First-principles data

Formula	Space group	Case	Theory	Remark	Result
L12 ScGa3	Pm-3m	-	WC	-	DOS within ~0.2 eV of E_F 0.411 states/eV per atom
γ-TiAl	-	-	DFT-PBEsol	-	DOS within ~0.2 eV of E_F 0.896 states/eV per atom; mean Fermi velocity ⟨v_F⟩ 3.742 10⁵ m/s; unscreened plasma energy averaged over polarisation directions 4.933 eV; Drude ħω_p (ab-plane component) 5.103 eV; Drude plasma energy ħω_p along the c axis 4.573 eV; direction-averaged resistivity scaling figure of merit (ρ_0λ) 8.627 10⁻¹⁶ Ω m²
D022 NbGa3	-	-	DFT (r2SCAN)	-	DOS within ~0.2 eV of E_F 0.138 states/eV per atom; unscreened plasma energy averaged over polarisation directions 2.147 eV; Drude ħω_p (ab-plane component) 2.081 eV; Drude plasma energy ħω_p along the c axis 2.275 eV; direction-averaged resistivity scaling figure of merit (ρ_0λ) 50.64 10⁻¹⁶ Ω m²; ρλ figure of merit for basal-plane transport 56.83 10⁻¹⁶ Ω m²
Ta2Nb3	R-3m	on the lattice of Ta2Mo3	PBE+rVV10L	-	DOS within ~0.2 eV of E_F 1.201 states/eV per atom
IrHg2	P4/mmm, #123	-	DFT (LDA)	-	DOS within ~0.2 eV of E_F 0.450 states/eV per atom; G_VRH 56.56 GPa; Young's modulus (Voigt–Reuss–Hill average) 149.9 GPa; elastic stiffness constant C11 248.4 GPa; elastic stiffness constant C12 43.21 GPa; elastic stiffness constant C13 114.6 GPa
fluorite-type PtGa2	Fm-3m, #225	-	DFT-PBE	-	DOS within ~0.2 eV of E_F 0.419 states/eV per atom; mean Fermi velocity ⟨v_F⟩ 9.738 10⁵ m/s; G_VRH 21.96 GPa; Young's modulus (Voigt–Reuss–Hill average) 61.75 GPa; elastic stiffness constant C11 130.2 GPa; elastic stiffness constant C12 98.96 GPa
AgCuAl2	Pmm2, #25	-	DFT-PBEsol	-	DOS within ~0.2 eV of E_F 0.246 states/eV per atom; mean Fermi velocity ⟨v_F⟩ 8.458 10⁵ m/s; G_VRH 40.58 GPa; Young's modulus (Voigt–Reuss–Hill average) 108.8 GPa; unscreened plasma energy averaged over polarisation directions 6.109 eV; direction-averaged resistivity scaling figure of merit (ρ_0λ) 13.47 10⁻¹⁶ Ω m²
AuCuSn2	P-3m1	-	LDA (VWN)	-	DOS within ~0.2 eV of E_F 0.323 states/eV per atom; mean Fermi velocity ⟨v_F⟩ 11.29 10⁵ m/s
D022 NbPd3	-	-	DFT-PBEsol	-	DOS within ~0.2 eV of E_F 0.464 states/eV per atom; mean Fermi velocity ⟨v_F⟩ 4.588 10⁵ m/s; unscreened plasma energy averaged over polarisation directions 4.451 eV; Drude ħω_p (ab-plane component) 4.782 eV; Drude plasma energy ħω_p along the c axis 3.700 eV; direction-averaged resistivity scaling figure of merit (ρ_0λ) 13.37 10⁻¹⁶ Ω m²
gray antimony (Sb)	-	-	PBE+D4	doubtful: the k-mesh, or the interpolation on it, may be too coarse	DOS within ~0.2 eV of E_F 0.090 states/eV per atom
AlB2-type LuB2	-	-	DFT (LDA)	-	DOS within ~0.2 eV of E_F 0.288 states/eV per atom; mean Fermi velocity ⟨v_F⟩ 6.888 10⁵ m/s; G_VRH 193.9 GPa; Young's modulus (Voigt–Reuss–Hill average) 439.8 GPa; elastic stiffness constant C11 474.9 GPa; elastic stiffness constant C12 54.09 GPa
Ir3Si	Pm-3m, #221	-	DFT (r2SCAN)	-	DOS within ~0.2 eV of E_F 0.940 states/eV per atom; mean Fermi velocity ⟨v_F⟩ 2.871 10⁵ m/s; unscreened plasma energy averaged over polarisation directions 4.949 eV; direction-averaged resistivity scaling figure of merit (ρ_0λ) 8.574 10⁻¹⁶ Ω m²
ScAu2	I4/mmm	-	DFT (r2SCAN)	-	DOS within ~0.2 eV of E_F 0.340 states/eV per atom; mean Fermi velocity ⟨v_F⟩ 6.038 10⁵ m/s
Ag2CuAl	I-4m2, #119	-	DFT-PBE	-	DOS within ~0.2 eV of E_F 0.313 states/eV per atom
YZnPb	F-43m, #216	in the unit cell of YAuPb	DFT (LDA)	-	DOS within ~0.2 eV of E_F 0.616 states/eV per atom; mean Fermi velocity ⟨v_F⟩ 5.556 10⁵ m/s
AlB2-type ScB2	P6/mmm	+0.75% shear strain between [11-20] and [1-100]	DFT (LDA)	-	DOS within ~0.2 eV of E_F 0.305 states/eV per atom; mean Fermi velocity ⟨v_F⟩ 6.044 10⁵ m/s; energy difference ΔE with respect to the unstrained lattice 0.402 meV/atom; shear stress σ_s 1.821 GPa